Simulation summary

compound; symmetry; method; volume per atom [Å^3/atom]
Ti2Ge; I4/mcm, no. 140; r2SCAN; 16